Computed values

## single Zr adatom at a densely packed step edge of Rh(100)
r2SCAN+rVV10 results
remark: this method missed its lab check on metal adatoms; the program warned about an electronic state; the slab's magnetism may be an artefact
E_ad at the lower side of the step edge (isolated-atom reference, negative = stable): -8.620 eV

## a single Mg adatom at a close-packed step of Nb(110)
RPBE results
remark: the same calculation in r2SCAN+rVV10 missed its lab check on metal adatoms; the slab's magnetism may be an artefact
E_ad at the lower side of the step edge (isolated-atom reference, negative = stable): -1.942 eV

## isolated Ag adatom at the B-type step (triangular microfacet) on Pt(111)
PBEsol results
remark: the same calculation in r2SCAN+rVV10 missed its lab check on metal adatoms
E_ad at the lower side of the step edge (isolated-atom reference, negative = stable): -3.349 eV

## isolated Mn adatom at the A step of stepped Pd(111) (square microfacet)
PBEsol results
remark: the same calculation in r2SCAN+rVV10 missed its lab check on metal adatoms
E_ad at the lower side of the step edge (isolated-atom reference, negative = stable): -4.908 eV